Simulation summary

HSE06 predicts that a Se_O center in monoclinic ZrO₂ (charge +1, spin 1/2, on the O site with 3 Zr at a mean 2.09 Å, about C1 symmetry, nucleus: Zr with 6 O at 2.03 to 2.25 Å and 1 Se at 2.95 Å, 2.95 Å from the atom with the most spin) (remark: this charge is never the stable one; the isotropic part is numerically unsure by about 3 MHz; the isotropic part lacks core polarization) has a ⁹¹Zr principal hyperfine coupling constant of smallest magnitude of -2.90 MHz, a ⁹¹Zr principal hyperfine coupling constant of intermediate magnitude of -3.29 MHz and a zirconium-91 principal hyperfine coupling (largest in magnitude) of -11.6 MHz.